Crystal & Case & Theory & Remark & Result \\
\hline
amorphous oxide with a metal composition of In:Ga:Zn = 2:1:2 & interstitial H (charge 0; as H on metal; nearest metals Zn at 1.7 Å, Zn at 1.8 Å, In at 2.9 Å, In at 3.3 Å and In at 3.5 Å) & r2SCAN & not checked against measurements; a learned potential made the glass; the structure isn't a minimum in HSE06; this form is never the stable one in HSE06 & overall ESR hyperfine broadening from In, Ga and H nuclei (standard deviation σ) 16.7 mT; standard deviation of the full EPR spectrum due to In, Ga and H hyperfine splittings excluding the largest-contributing nucleus 10.0 mT; effective fraction of the ~160-atom cell over which the spin is delocalised (participation ratio) 0.054 \\
InGaZnO$_{4}$ (amorphous) & O vacancy (charge +1; the missing O was bonded to 2 In, 1 Ga and 1 Zn; nearest metals Ga at 1.7 Å, In at 2.4 Å, Zn at 2.6 Å, In at 2.8 Å and Zn at 3.2 Å) & r2SCAN & not checked against measurements; a learned potential made the glass; this form is never the stable one in HSE06 & overall ESR hyperfine broadening from In, Ga and H nuclei (standard deviation σ) 82.7 mT; standard deviation of the full EPR spectrum due to In, Ga and H hyperfine splittings excluding the largest-contributing nucleus 53.3 mT; effective fraction of the ~170-atom cell over which the spin is delocalised (participation ratio) 0.048 \\
amorphous oxide with a metal composition of In:Ga:Zn = 1:3:6 & O vacancy (charge +1; the missing O was bonded to 1 Ga and 3 Zn; nearest metals Ga at 1.8 Å, Zn at 1.9 Å, Zn at 2.1 Å, Zn at 2.6 Å and Zn at 3.3 Å) & HSE06 on r2SCAN geometries & not checked against measurements; a learned potential made the glass; this form is never the stable one in HSE06 & overall ESR hyperfine broadening from In, Ga and H nuclei (standard deviation σ) 23.3 mT; standard deviation of the full EPR spectrum due to In, Ga and H hyperfine splittings excluding the largest-contributing nucleus 2.1 mT; effective fraction of the ~150-atom cell over which the spin is delocalised (participation ratio) 0.067 \\
amorphous Ga-Zn oxide (Ga:Zn = 2:1) & O vacancy holding one H (charge 0; as H on metal; the missing O was bonded to 2 Ga and 1 Zn; nearest metals Ga at 1.8 Å, Ga at 2.1 Å, Zn at 2.4 Å, Ga at 3.6 Å and Ga at 3.6 Å) & r2SCAN & not checked against measurements; a learned potential made the glass; it may ionize in a larger cell; this form is never the stable one in HSE06 & overall ESR hyperfine broadening from In, Ga and H nuclei (standard deviation σ) 148.0 mT; standard deviation of the full EPR spectrum due to In, Ga and H hyperfine splittings excluding the largest-contributing nucleus 12.5 mT; effective fraction of the ~170-atom cell over which the spin is delocalised (participation ratio) 0.024 \\
Ga$_{2}$O$_{3}$ (amorphous) & O vacancy holding one H (charge 0; as H on metal; the missing O was bonded to 3 Ga; nearest metals Ga at 1.1 Å, Ga at 1.8 Å, Ga at 3.0 Å, Ga at 3.5 Å and Ga at 3.7 Å) & LAK on r2SCAN geometries & not checked against measurements; a learned potential made the glass; this form is never the stable one in HSE06 & overall ESR hyperfine broadening from In, Ga and H nuclei (standard deviation σ) 40.8 mT; standard deviation of the full EPR spectrum due to In, Ga and H hyperfine splittings excluding the largest-contributing nucleus 7.3 mT; effective fraction of the ~180-atom cell over which the spin is delocalised (participation ratio) 0.038 \\
amorphous indium-zinc oxide (1:2 In:Zn) & O vacancy (charge +1; the missing O was bonded to 4 Zn; nearest metals Zn at 1.9 Å, Zn at 1.9 Å, Zn at 2.0 Å, Zn at 2.4 Å and Zn at 3.4 Å) & HSE06 on r2SCAN geometries & not checked against measurements; a learned potential made the glass; it may ionize in a larger cell; this form is never the stable one in HSE06 & overall ESR hyperfine broadening from In, Ga and H nuclei (standard deviation σ) 15.3 mT; standard deviation of the full EPR spectrum due to In, Ga and H hyperfine splittings excluding the largest-contributing nucleus 13.5 mT; effective fraction of the ~160-atom cell over which the spin is delocalised (participation ratio) 0.091 \\
amorphous indium-gallium oxide (1:1 In:Ga) & O vacancy (charge +1; the missing O was bonded to 3 Ga; nearest metals Ga at 1.8 Å, Ga at 2.0 Å, Ga at 2.5 Å, In at 3.4 Å and Ga at 3.9 Å) & LAK on r2SCAN geometries & not checked against measurements; a learned potential made the glass; it may ionize in a larger cell; this form is never the stable one in HSE06 & overall ESR hyperfine broadening from In, Ga and H nuclei (standard deviation σ) 130.9 mT; standard deviation of the full EPR spectrum due to In, Ga and H hyperfine splittings excluding the largest-contributing nucleus 31.8 mT; effective fraction of the ~180-atom cell over which the spin is delocalised (participation ratio) 0.029 \\
amorphous gallium-zinc oxide (1:2 Ga:Zn) & interstitial H (charge 0; as H on metal; nearest metals Zn at 1.6 Å, Zn at 1.7 Å, Ga at 2.6 Å, Zn at 2.7 Å and Zn at 2.9 Å) & LAK on r2SCAN geometries & not checked against measurements; a learned potential made the glass; the structure isn't a minimum in HSE06; this form is never the stable one in HSE06 & overall ESR hyperfine broadening from In, Ga and H nuclei (standard deviation σ) 5.1 mT; standard deviation of the full EPR spectrum due to In, Ga and H hyperfine splittings excluding the largest-contributing nucleus 1.3 mT; effective fraction of the ~160-atom cell over which the spin is delocalised (participation ratio) 0.082 \\
amorphous In-Ga-Zn oxide (In:Ga:Zn = 1:1:4) & O vacancy (charge +1; the missing O was bonded to 4 Zn; nearest metals Zn at 1.8 Å, Zn at 1.9 Å, Zn at 2.0 Å, Zn at 2.3 Å and Ga at 3.5 Å) & HSE06 on r2SCAN geometries & not checked against measurements; a learned potential made the glass; this form is never the stable one in HSE06 & overall ESR hyperfine broadening from In, Ga and H nuclei (standard deviation σ) 3.5 mT; standard deviation of the full EPR spectrum due to In, Ga and H hyperfine splittings excluding the largest-contributing nucleus 1.6 mT; effective fraction of the ~160-atom cell over which the spin is delocalised (participation ratio) 0.072 \\
amorphous In-Ga oxide (In:Ga = 1:5) & O vacancy (charge +1; the missing O was bonded to 1 In and 2 Ga; nearest metals In at 2.0 Å, Ga at 2.0 Å, Ga at 3.1 Å, Ga at 3.1 Å and Ga at 3.5 Å) & HSE06 on r2SCAN geometries & not checked against measurements; a learned potential made the glass; this form is never the stable one in HSE06 & overall ESR hyperfine broadening from In, Ga and H nuclei (standard deviation σ) 335.6 mT; standard deviation of the full EPR spectrum due to In, Ga and H hyperfine splittings excluding the largest-contributing nucleus 41.1 mT; effective fraction of the ~180-atom cell over which the spin is delocalised (participation ratio) 0.040 \\
amorphous oxide with a metal composition of In:Ga:Zn = 2:1:3 & O vacancy (charge +1; the missing O was bonded to 2 In, 1 Ga and 1 Zn; nearest metals In at 2.4 Å, In at 2.4 Å, Zn at 2.5 Å, Ga at 2.7 Å and Ga at 3.2 Å) & LAK on r2SCAN geometries & not checked against measurements; a learned potential made the glass; it may ionize in a larger cell; this form is never the stable one in HSE06 & overall ESR hyperfine broadening from In, Ga and H nuclei (standard deviation σ) 168.1 mT; standard deviation of the full EPR spectrum due to In, Ga and H hyperfine splittings excluding the largest-contributing nucleus 38.3 mT; effective fraction of the ~160-atom cell over which the spin is delocalised (participation ratio) 0.062 \\
amorphous indium-zinc oxide (1:3 In:Zn) & O vacancy holding one H (charge 0; as H on metal; the missing O was bonded to 2 In and 2 Zn; nearest metals Zn at 2.0 Å, In at 2.1 Å, In at 2.4 Å, Zn at 3.0 Å and Zn at 3.1 Å) & r2SCAN & not checked against measurements; a learned potential made the glass; this form is never the stable one in HSE06 & overall ESR hyperfine broadening from In, Ga and H nuclei (standard deviation σ) 450.2 mT; standard deviation of the full EPR spectrum due to In, Ga and H hyperfine splittings excluding the largest-contributing nucleus 3.9 mT; effective fraction of the ~150-atom cell over which the spin is delocalised (participation ratio) 0.047 \\
amorphous In-Ga-Zn oxide (In:Ga:Zn = 3:2:1) & O vacancy (charge +1; the missing O was bonded to 1 In, 1 Ga and 1 Zn; nearest metals Ga at 1.9 Å, Zn at 2.5 Å, In at 2.6 Å, In at 3.1 Å and Ga at 3.4 Å) & LAK on r2SCAN geometries & not checked against measurements; a learned potential made the glass; it may ionize in a larger cell; this form is never the stable one in HSE06 & overall ESR hyperfine broadening from In, Ga and H nuclei (standard deviation σ) 108.1 mT; standard deviation of the full EPR spectrum due to In, Ga and H hyperfine splittings excluding the largest-contributing nucleus 21.8 mT; effective fraction of the ~170-atom cell over which the spin is delocalised (participation ratio) 0.031 \\
amorphous gallium-zinc oxide (1:1 Ga:Zn) & O vacancy (charge +1; the missing O was bonded to 2 Ga and 1 Zn; nearest metals Ga at 1.9 Å, Zn at 2.2 Å, Ga at 2.9 Å, Ga at 3.0 Å and Ga at 3.6 Å) & LAK on r2SCAN geometries & not checked against measurements; a learned potential made the glass; this form is never the stable one in HSE06 & overall ESR hyperfine broadening from In, Ga and H nuclei (standard deviation σ) 29.0 mT; standard deviation of the full EPR spectrum due to In, Ga and H hyperfine splittings excluding the largest-contributing nucleus 1.5 mT; effective fraction of the ~160-atom cell over which the spin is delocalised (participation ratio) 0.045 \\
amorphous Ga-Zn oxide (Ga:Zn = 5:1) & O vacancy holding one H (charge 0; as H on metal; the missing O was bonded to 3 Ga; nearest metals Ga at 1.7 Å, Ga at 2.2 Å, Ga at 2.3 Å, Zn at 3.2 Å and Ga at 3.5 Å) & LAK on r2SCAN geometries & not checked against measurements; a learned potential made the glass; this form is never the stable one in HSE06 & overall ESR hyperfine broadening from In, Ga and H nuclei (standard deviation σ) 117.1 mT; standard deviation of the full EPR spectrum due to In, Ga and H hyperfine splittings excluding the largest-contributing nucleus 34.3 mT; effective fraction of the ~170-atom cell over which the spin is delocalised (participation ratio) 0.037 \\
amorphous oxide with a metal composition of In:Ga:Zn = 2:1:1 & O vacancy (charge +1; the missing O was bonded to 1 In, 1 Ga and 1 Zn; nearest metals Ga at 1.7 Å, In at 1.9 Å, Zn at 2.0 Å, Ga at 3.2 Å and Zn at 3.5 Å) & LAK on r2SCAN geometries & not checked against measurements; a learned potential made the glass; this form is never the stable one in HSE06 & overall ESR hyperfine broadening from In, Ga and H nuclei (standard deviation σ) 207.8 mT; standard deviation of the full EPR spectrum due to In, Ga and H hyperfine splittings excluding the largest-contributing nucleus 32.6 mT; effective fraction of the ~170-atom cell over which the spin is delocalised (participation ratio) 0.054 \\
amorphous oxide with a metal composition of In:Ga:Zn = 1:1:2 & O vacancy holding two H (charge +1; as H2; the missing O was bonded to 2 In and 2 Zn; nearest metals In at 2.1 Å, Zn at 2.3 Å, In at 2.6 Å, Zn at 3.0 Å and Ga at 3.4 Å) & HSE06 on r2SCAN geometries & not checked against measurements; a learned potential made the glass; it may ionize in a larger cell; this form is never the stable one in HSE06 & overall ESR hyperfine broadening from In, Ga and H nuclei (standard deviation σ) 598.1 mT; standard deviation of the full EPR spectrum due to In, Ga and H hyperfine splittings excluding the largest-contributing nucleus 24.8 mT; effective fraction of the ~160-atom cell over which the spin is delocalised (participation ratio) 0.027 \\
amorphous oxide with a metal composition of In:Ga:Zn = 5:1:6 & O vacancy (charge +1; the missing O was bonded to 1 In, 1 Ga and 2 Zn; nearest metals Ga at 1.9 Å, In at 2.0 Å, Zn at 2.0 Å, Zn at 2.8 Å and Zn at 2.9 Å) & HSE06 on r2SCAN geometries & not checked against measurements; a learned potential made the glass; it may ionize in a larger cell; this form is never the stable one in HSE06 & overall ESR hyperfine broadening from In, Ga and H nuclei (standard deviation σ) 259.6 mT; standard deviation of the full EPR spectrum due to In, Ga and H hyperfine splittings excluding the largest-contributing nucleus 18.8 mT; effective fraction of the ~160-atom cell over which the spin is delocalised (participation ratio) 0.053 \\
amorphous oxide with a metal composition of In:Ga:Zn = 3:1:2 & interstitial H (charge 0; as H on metal; nearest metals Zn at 1.7 Å, Zn at 1.9 Å, In at 2.7 Å, Ga at 3.1 Å and In at 3.3 Å) & HSE06 on r2SCAN geometries & not checked against measurements; a learned potential made the glass; the structure isn't a minimum in HSE06; this form is never the stable one in HSE06 & overall ESR hyperfine broadening from In, Ga and H nuclei (standard deviation σ) 17.3 mT; standard deviation of the full EPR spectrum due to In, Ga and H hyperfine splittings excluding the largest-contributing nucleus 6.4 mT; effective fraction of the ~170-atom cell over which the spin is delocalised (participation ratio) 0.033 \\
amorphous In-Ga oxide (In:Ga = 1:2) & O vacancy (charge +1; the missing O was bonded to 2 In and 1 Ga; nearest metals Ga at 1.9 Å, In at 2.1 Å, In at 2.7 Å, Ga at 3.5 Å and Ga at 3.5 Å) & r2SCAN & not checked against measurements; a learned potential made the glass; this form is never the stable one in HSE06 & overall ESR hyperfine broadening from In, Ga and H nuclei (standard deviation σ) 157.1 mT; standard deviation of the full EPR spectrum due to In, Ga and H hyperfine splittings excluding the largest-contributing nucleus 50.7 mT; effective fraction of the ~180-atom cell over which the spin is delocalised (participation ratio) 0.043 \\
amorphous oxide with a metal composition of In:Ga:Zn = 3:1:1 & O vacancy (charge +1; the missing O was bonded to 4 In; nearest metals In at 2.1 Å, In at 2.2 Å, In at 2.5 Å, In at 2.6 Å and In at 3.6 Å) & r2SCAN & not checked against measurements; a learned potential made the glass; the structure isn't a minimum in HSE06; this form is never the stable one in HSE06 & overall ESR hyperfine broadening from In, Ga and H nuclei (standard deviation σ) 260.7 mT; standard deviation of the full EPR spectrum due to In, Ga and H hyperfine splittings excluding the largest-contributing nucleus 155.1 mT; effective fraction of the ~170-atom cell over which the spin is delocalised (participation ratio) 0.058 \\
amorphous indium-gallium oxide (3:1 In:Ga) & O vacancy (charge +1; the missing O was bonded to 1 In and 2 Ga; nearest metals Ga at 1.7 Å, In at 2.1 Å, Ga at 2.1 Å, Ga at 3.2 Å and In at 3.2 Å) & LAK on r2SCAN geometries & not checked against measurements; a learned potential made the glass; this form is never the stable one in HSE06 & overall ESR hyperfine broadening from In, Ga and H nuclei (standard deviation σ) 74.9 mT; standard deviation of the full EPR spectrum due to In, Ga and H hyperfine splittings excluding the largest-contributing nucleus 43.9 mT; effective fraction of the ~180-atom cell over which the spin is delocalised (participation ratio) 0.046 \\
amorphous oxide with a metal composition of In:Ga:Zn = 1:3:2 & O vacancy (charge +1; the missing O was bonded to 1 In and 3 Ga; nearest metals Ga at 1.6 Å, Ga at 1.8 Å, Ga at 2.3 Å, In at 2.4 Å and Ga at 3.2 Å) & HSE06 on r2SCAN geometries & not checked against measurements; a learned potential made the glass; this form is never the stable one in HSE06 & overall ESR hyperfine broadening from In, Ga and H nuclei (standard deviation σ) 36.9 mT; standard deviation of the full EPR spectrum due to In, Ga and H hyperfine splittings excluding the largest-contributing nucleus 24.9 mT; effective fraction of the ~170-atom cell over which the spin is delocalised (participation ratio) 0.050 \\
amorphous oxide with a metal composition of In:Ga:Zn = 4:2:3 & O vacancy (charge +1; the missing O was bonded to 1 In, 1 Ga and 2 Zn; nearest metals Ga at 1.9 Å, Zn at 2.2 Å, Zn at 2.2 Å, In at 2.9 Å and Ga at 3.2 Å) & r2SCAN & not checked against measurements; a learned potential made the glass; this form is never the stable one in HSE06 & overall ESR hyperfine broadening from In, Ga and H nuclei (standard deviation σ) 51.8 mT; standard deviation of the full EPR spectrum due to In, Ga and H hyperfine splittings excluding the largest-contributing nucleus 9.5 mT; effective fraction of the ~170-atom cell over which the spin is delocalised (participation ratio) 0.053 \\